Computed values

formula & symmetry & system & method & remark & highest Γ-point phonon frequency [cm^-1] \\
\hline
AgAuSe & Cmcm & on the lattice of AgAuS & PBEsol & without LO-TO splitting & 228 \\